Simulation summary

formula & symmetry & system & method & result & observed \\
\hline
TiCuS$_2$ & #160 & - & r²SCANh & net magnetic moment μ 0.00 μB per atom & - \\
ZnIr2S4 & C2/m & (103) surface & DFT-r2SCAN & surface energy per unit area 0.60 J m-2 & - \\
15R-carborundum & - & - & an optimally tuned hybrid & theoretical energy band gap 3.62 eV & band gap = 3.0 eV (15R, indirect) \\
PrRhS3 & Cmcm & - & DFT-r2SCAN & volumetric mass density 5.89 g/cc; ΔE vs. competing phases 51 meV/atom & - \\
Co$_{13}$Mn$_8$As$_8$ & #119 & - & DFT-r2SCAN & net magnetic moment μ 1.35 μB per atom & - \\
YSiTe$_3$ & #148 & - & DFT-HSE06 & theoretical lowest direct bandgap 1.83 eV; theoretical band gap with SOC 1.33 eV & - \\
Cu$_3$KO$_4$ (001) surface & #123 & - & r²SCAN+U & ionization energy 4.01 eV & - \\
gadolinium disilicate (Gd$_2$Si$_2$O$_7$) & #62 & - & DFT-r2SCAN & shear modulus G 61 GPa; Young's modulus (Y) 156 GPa & - \\
InPt$_2$Cs$_2$ & #71 & - & r²SCAN+rVV10 & theoretical energy band gap 0.00 eV & - \\
Hf$_2$HgLuN$_2$ (10$\bar{1}$0) surface & #194 & - & DFT-r2SCAN & work function 3.65 eV & - \\
Os$_3$Se$_8$ & #148 & - & DFT-HSE06 & theoretical energy band gap 0.00 eV & - \\
Ga$_5$Sc$_{18}$AuO$_{36}$ & #2 & - & DFT-HSE06 & V/N 11.5 Å^3/atom & - \\